Calculated properties

crystal, symmetry, method, NN Ni–Al separation [angstrom]
Ni3Al2, "Fdd2, orthorhombic", r2SCAN meta-GGA, 2.39